Computed values

Zn$_3$Al$_2$Zr$_3$N$_8$ (Cm), neutral Al on the Zr site (Al$_{Zr}$) (site 1 of 2), 32 atoms per supercell / r2SCAN meta-GGA / mean outward shift of the defect site's first shell of neighbours: -0.139 Å / largest shift of a host atom: 0.166 Å
ordered Cd$_{0.6}$Zn$_{0.4}$Se$_{0.2}$Te$_{0.8}$ (R3m), neutral vacant Te site (Va$_{Te}$) (site 3 of 4), 40 atoms per supercell / r2SCAN meta-GGA / mean outward shift of the defect site's first shell of neighbours: -0.054 Å / largest shift of a host atom: 0.949 Å
Ti$_2$WIn (P4/mmm), neutral W on the In site (W$_{In}$), 32 atoms per supercell / r2SCAN meta-GGA / mean outward shift of the defect site's first shell of neighbours: -0.054 Å / largest shift of a host atom: 0.095 Å
NiN2S2 (C2/m), neutral Ni vacancy, 35-atom cell / r²SCAN+rVV10 / mean outward shift of the defect site's first shell of neighbours: -0.080 Å / largest shift of a host atom: 0.678 Å
In$_3$Se$_2$S (P3m1), neutral vacant In site (Va$_{In}$) (site 1 of 6), 36 atoms per supercell / r²SCAN+D3(BJ) / mean outward shift of the defect site's first shell of neighbours: 0.029 Å / largest shift of a host atom: 1.139 Å
NpIr$_2$Si$_2$ (P4/nmm), neutral vacant Ir site (Va$_{Ir}$) (5-fold site), 40 atoms per supercell / GGA-PBEsol (remark: not the ground state) / mean outward shift of the defect site's first shell of neighbours: -0.223 Å / largest shift of a host atom: 0.243 Å
ordered W$_{0.75}$Mo$_{0.25}$S$_{1.25}$Te$_{0.75}$ (P3m1), neutral vacant Te site (Va$_{Te}$) (site 1 of 3), 36 atoms per supercell / rVV10 / mean outward shift of the defect site's first shell of neighbours: -0.104 Å / largest shift of a host atom: 0.112 Å
ordered Mg$_{0.5}$Cd$_{0.5}$S (P-4m2), neutral vacant Cd site (Va$_{Cd}$), 32 atoms per supercell / r2SCAN meta-GGA / mean outward shift of the defect site's first shell of neighbours: -0.020 Å / largest shift of a host atom: 0.127 Å
copper(II) molybdate (Cmcm), neutral vacant Mo site (Va$_{Mo}$), 36 atoms per supercell / r2SCAN meta-GGA / mean outward shift of the defect site's first shell of neighbours: -0.200 Å / largest shift of a host atom: 0.778 Å
ordered InP$_{0.5}$Sb$_{0.5}$ (P-3m1), neutral In on the P site (In$_{P}$) (site 2 of 2), 36 atoms per supercell / r2SCAN meta-GGA / mean outward shift of the defect site's first shell of neighbours: 0.259 Å / largest shift of a host atom: 0.259 Å
ordered InTa$_{0.5}$Nb$_{0.5}$N$_2$ (P-6m2), neutral vacant In site (Va$_{In}$), 32 atoms per supercell / r2SCAN meta-GGA / mean outward shift of the defect site's first shell of neighbours: 0.127 Å / largest shift of a host atom: 0.140 Å
EuC2 (I4/mmm), neutral Eu vacancy, 24-atom cell / GGA-PBEsol / mean outward shift of the defect site's first shell of neighbours: 0.092 Å / largest shift of a host atom: 0.456 Å
Pt$_4$Pd$_3$Ni (C2/m), neutral Pd on the Ni site (Pd$_{Ni}$), 32 atoms per supercell / r2SCAN meta-GGA / mean outward shift of the defect site's first shell of neighbours: 0.033 Å / largest shift of a host atom: 0.051 Å
Ag$_2$NiCr$_2$Se$_6$ (C2/m), neutral vacant Se site (Va$_{Se}$) (site 2 of 2), 33 atoms per supercell / r2SCAN meta-GGA / mean outward shift of the defect site's first shell of neighbours: -0.500 Å / largest shift of a host atom: 2.680 Å
In$_2$GaP$_2$As (I-4m2), neutral vacant In site (Va$_{In}$), 30 atoms per supercell / r2SCAN meta-GGA / mean outward shift of the defect site's first shell of neighbours: -0.396 Å / largest shift of a host atom: 0.677 Å
Ba$_4$Ag$_2$Ga (R-3m), neutral vacant Ba site (Va$_{Ba}$) (5-fold site), 28 atoms per supercell / r2SCAN meta-GGA / mean outward shift of the defect site's first shell of neighbours: 0.210 Å / largest shift of a host atom: 0.249 Å
Cr$_2$Si$_2$O$_7$ (C2/m), neutral vacant O site (Va$_{O}$) (site 3 of 3), 33 atoms per supercell / r2SCAN meta-GGA (remark: not the ground state) / mean outward shift of the defect site's first shell of neighbours: 0.077 Å / largest shift of a host atom: 0.896 Å
SnGe6S3Te4 (Cm), neutral S vacancy (next to 3 Ge), 28-atom cell / GGA-PBEsol / mean outward shift of the defect site's first shell of neighbours: -0.120 Å / largest shift of a host atom: 1.060 Å
ScTi$_2$Ru$_3$ (P4/mmm), neutral vacant Sc site (Va$_{Sc}$), 54 atoms per supercell / r2SCAN meta-GGA / mean outward shift of the defect site's first shell of neighbours: -0.028 Å / largest shift of a host atom: 0.091 Å
Au$_{14}$CuIn (Amm2), neutral vacant Au site (Va$_{Au}$) (site 1 of 7), 32 atoms per supercell / r2SCAN meta-GGA / mean outward shift of the defect site's first shell of neighbours: -0.057 Å / largest shift of a host atom: 0.087 Å
Ti$_5$Nb$_3$C$_4$ (Cm), neutral vacant Ti site (Va$_{Ti}$) (site 1 of 4), 24 atoms per supercell / r2SCAN meta-GGA / mean outward shift of the defect site's first shell of neighbours: 0.062 Å / largest shift of a host atom: 0.101 Å
Ba2GaAsO (P-1), neutral Ga vacancy, 30-atom cell / r2SCAN meta-GGA / mean outward shift of the defect site's first shell of neighbours: 1.252 Å / largest shift of a host atom: 1.256 Å
TiCo8 (I4/mmm), neutral Co vacancy (next to 10 Co and 2 Ti), 27-atom cell / r2SCAN meta-GGA (remark: doubtful) / mean outward shift of the defect site's first shell of neighbours: -0.015 Å / largest shift of a host atom: 0.167 Å
Sr2Al7Si (P-4m2), neutral Al vacancy (site 4 of 5), 40-atom cell / r2SCAN meta-GGA / mean outward shift of the defect site's first shell of neighbours: -0.318 Å / largest shift of a host atom: 0.626 Å